First-principles data

## p(2×2)-reconstructed Si(100) slab (initially adsorbate-free, tilted dimers) with HF added at an areal density of 6.8 nm⁻², recoil ejection of F from the surface, outward normal impulse on an outermost fluorine atom bound to 1 surface silicon atom, 1.18 nm² simulation cell at 0 K
r2SCAN molecular dynamics results
remark: this method missed its lab check on differences between elements' cohesive energies; from the kinematics of one elastic head-on hit from behind, so not a sputtering threshold
minimum He ion energy needed to transfer the threshold recoil energy: 14.6 eV
minimum Ne ion energy needed to transfer the threshold recoil energy: 8.41 eV
minimum Ar ion energy needed to transfer the threshold recoil energy: 9.62 eV
minimum Kr ion energy needed to transfer the threshold recoil energy: 13.9 eV
minimum Xe ion energy needed to transfer the threshold recoil energy: 19.0 eV
electron energy at which the maximum energy transfer T$_{max}$ equals the threshold recoil energy: 68.2 keV